[DFT-PBEsol] PbGeO4 (Pnc2, No. 30): energy of formation = -1.27 eV/atom
[hybrid DFT (HSE06)] Sc2Pt5Ge (Pbam, No. 55): energy of formation = -1.10 eV/atom
[hybrid DFT (HSE06)] Mg2Sc6N (Fm-3m, No. 225) (remark: doubtful: it includes the strain energy of another functional's geometry): energy of formation = -0.48 eV/atom
[DFT (r2SCAN)] RuNi3Si2 (Pmc21, No. 26): energy of formation = -0.54 eV/atom
[DFT (LDA)] Au2Ag7 (P-31m) (remark: doubtful: it includes the strain energy of another functional's geometry): energy of formation = 0.00 eV/atom
[PET-OMAD-S (machine-learned potential)] BaPtGaPbGe (Aem2, No. 39): energy of formation = -0.58 eV/atom
[r2SCAN+SOC] Ta4Nb5W (Amm2) (remark: doubtful: it includes the strain energy of another functional's geometry): energy of formation = -0.01 eV/atom
[DFT-PBEsol] La2ZnIn (P4/mmm, No. 123): energy of formation = -0.40 eV/atom
[hybrid DFT (HSE06)] G-phase Ti6Ni7Al16: energy of formation = -0.62 eV/atom
[DFT (r2SCAN)] VCr4Al (P4/mmm, No. 123) (remark: doubtful: it includes the strain energy of another functional's geometry): energy of formation = 0.00 eV/atom
[DFT (r2SCAN)] Pt3Cu2 (P4/m, No. 83): energy of formation = -0.13 eV/atom
[TM] CuCo2Sn2 (Pmma, No. 51) (remark: doubtful: it includes the strain energy of another functional's geometry): energy of formation = -0.17 eV/atom
[r2SCAN+D3(BJ)] P4Se3S3 (P21, No. 4): energy of formation = -0.15 eV/atom
[hybrid DFT (HSE06)] Ta4Ru5Co (C2/m, No. 12) (remark: doubtful: it includes the strain energy of another functional's geometry): energy of formation = -0.43 eV/atom
[DFT (r2SCAN)] ScHfTe4 (P2/m) (remark: doubtful: it includes the strain energy of another functional's geometry): energy of formation = -1.05 eV/atom
[PET-OMAD-S (machine-learned potential)] stibnite (antimony trisulfide) (remark: doubtful: it includes the strain energy of another functional's geometry): energy of formation = -0.29 eV/atom; vs experiment: formation enthalpy -36 kcal/mol, or -0.312 eV/atom (298 K)